Q: What does r2SCAN+D3(BJ) give for Nb₂Mo₂S₅Se₃ (P1, No. 1)?
A: The lattice constant a is 3.308 Å, the b-axis lattice constant is 5.724 Å and the c-axis length is 12.89 Å.

Task: estimate the DFT-HSE06 result for LiPoO₂Br (P2₁/m, No. 11).
Answer: lattice constant a 6.378 Å, b-axis lattice constant 4.085 Å, c-axis length 7.204 Å, volumetric mass density 5.801 g/cc, average distance from each atom to its closest neighbor 2.134 Å and lattice parameter β (conventional cell) 90.71 °

Q: What does DFT-r2SCAN give for K substituting for Ba (site 2 of 2) in Ba4CoTaO8 (Cmmm) (1 in 12)?
A: The lattice constant a is 5.812 Å, the b-axis lattice constant is 13.08 Å, the c-axis length is 5.793 Å, the average distance from the dopant site to its 9 nearest neighbors is 2.870 Å and the relative variation of the volume per atom is -0.833 %.

Q: What does DFT-r2SCAN give for a bromine substitutional on tellurium (next to 6 Pb) in Pb₂SnSTe₂ (P3m1, No. 156) (substituted fraction x = 1/8)?
A: The lattice constant a is 4.493 Å and the average distance from the dopant site to its 6 nearest neighbors is 3.314 Å.